Calculated properties

crystal; system; theory; remark; result
Si(111):H with one H per top Si; "etch step (*Si)2SiCl2 → the surface without it + SiCl2(g) (SiCl2 leaving; once the site has reacted with 1 HCl), 1.15 nm² cell"; transition-state theory on RPBE//r²SCAN+rVV10; "r2SCAN+rVV10 missed its lab check on barriers; the products lie above the transition state; the saddle may be that of another motion"; "decimal logarithm of the rate constant for surmounting the barrier (s⁻¹) at T = 25 °C -16.7; decimal logarithm of the rate constant for surmounting the barrier (s⁻¹) at T = 250 °C -3.0; decimal logarithm of the rate constant for surmounting the barrier (s⁻¹) at T = 600 °C 4.4"
Si₀.₅Ge₀.₅(100)-(2×1) with one Cl per dimer atom; "etch step (*Si)SiCl3 + *Ge-Cl → *Si-*Ge + SiCl4(g) (SiCl4 leaving, with a neighbour's Cl; once the site has reacted with 2 Cl2), 1.22 nm² cell"; transition-state theory on HSE06-D3(BJ)//r²SCAN+rVV10 with a ωB97M-V cluster correction; "r2SCAN+rVV10 missed its lab check on barriers; includes the strain of a crowded layer; one random arrangement of the alloy"; "decimal logarithm of the rate constant for surmounting the barrier (s⁻¹) at T = 25 °C 2.6; decimal logarithm of the rate constant for surmounting the barrier (s⁻¹) at T = 250 °C 7.1; decimal logarithm of the rate constant for surmounting the barrier (s⁻¹) at T = 600 °C 9.5"
clean GaN(0001)-2×2 with Ga adatoms; "reaction N2H4(g) → N2H3* + H* (dissociative adsorption; N2H3 goes to the Ga rest atom and H to the Ga adatom) at an adatom and the nearest rest atom (bare Ga and bare Ga), 1.05 nm² cell"; transition-state theory on r²SCAN+rVV10; this method missed its lab check on barriers; "log10 k (s⁻¹) for barrier crossing from the adsorbed state, 700 °C 8.5; log10 k (s⁻¹) for barrier crossing from the adsorbed state, 900 °C 9.4; log10 k (s⁻¹) for barrier crossing from the adsorbed state, 1100 °C 10.0"
a-SiO₂ surface, OH coverage 4.1 nm⁻²; reaction O-H* + SiH3(NiPr2) → O-SiH3* + HNiPr2 (first ligand exchange), 1.45 nm² cell; transition-state theory on r²SCAN+rVV10; "this method missed its lab check on barriers; one patch of a glass that a learned potential made; the products lie above the transition state; the reference surface relaxed to a lower form"; "log10 k (s⁻¹) for barrier crossing from the adsorbed state, 100 °C 8.2; log10 k (s⁻¹) for barrier crossing from the adsorbed state, 200 °C 9.0; log10 k (s⁻¹) for barrier crossing from the adsorbed state, 300 °C 9.6; log10 k (s⁻¹) for barrier crossing from the adsorbed state, 400 °C 9.9"
Ge(001)-(2×1)-H surface; reaction H* + H* → H2(g) (recombinative desorption) at the two atoms of one dimer (Ge-H and Ge-H), 2.56 nm² cell; transition-state theory on RPBE//r²SCAN+rVV10; r2SCAN+rVV10 missed its lab check on barriers; "decadic logarithm of the kinetic constant for passing over the barrier, k in s⁻¹, at 300 °C -2.3; decadic logarithm of the kinetic constant for passing over the barrier, k in s⁻¹, at 400 °C 0.1; decadic logarithm of the kinetic constant for passing over the barrier, k in s⁻¹, at 500 °C 1.9"
AlAs(110) clean surface; reaction Sn (adatom) + Al (top layer) → Sn (top layer) + Al (adatom) (an adatom's exchange into the top layer), 1.36 nm² cell; transition-state theory on rev-vdW-DF2//r²SCAN+rVV10; "not checked against measurements; a structure isn't fully relaxed"; "decadic logarithm of the kinetic constant for passing over the barrier, k in s⁻¹, at 400 °C 2.2; decadic logarithm of the kinetic constant for passing over the barrier, k in s⁻¹, at 550 °C 4.1; decadic logarithm of the kinetic constant for passing over the barrier, k in s⁻¹, at 700 °C 5.5"
(0001) surface of fluorinated α-Al₂O₃, 10.2 F atoms/nm²; ligand transfer F* + AlCl(CH3)2 → CH3* + AlFCl(CH3), which hands CH3 to a top Al atom (originally bonded to 2 O and 2 F), 1.37 nm² cell; transition-state theory on r²SCAN+rVV10; "this method missed its lab check on barriers; a higher saddle may lie on the way; the products lie above the transition state; the starting site has a lower form"; "log10 k (k in s⁻¹) at 150 °C, starting from the adsorbed state 3.7; log10 k (k in s⁻¹) at 250 °C, starting from the adsorbed state 5.4; log10 k (k in s⁻¹) at 350 °C, starting from the adsorbed state 6.5"
otherwise bare GaP(001)-(2×4) with surface heterodimers; "reaction C2H5* → H* + C2H4(g) (β-hydride elimination; the group's β H atom goes to a surface P atom that is bonded to its site) at the two atoms of one dimer (Ga-C2H5 and bare P), 2.36 nm² cell"; transition-state theory on HSE06-D3(BJ)//r²SCAN+rVV10; not checked against measurements; "decadic logarithm of the kinetic constant for passing over the barrier, k in s⁻¹, at 400 °C 5.8; decadic logarithm of the kinetic constant for passing over the barrier, k in s⁻¹, at 550 °C 7.1; decadic logarithm of the kinetic constant for passing over the barrier, k in s⁻¹, at 700 °C 8.1"